Computed values

formula & symmetry & method & density of states at the Fermi level with spin-orbit coupling [per eV per atom] \\
\hline
silver manganese tin telluride AgMnSnTe$_3$ & P2$_1$/m & r²SCAN+rVV10 & 0.28 \\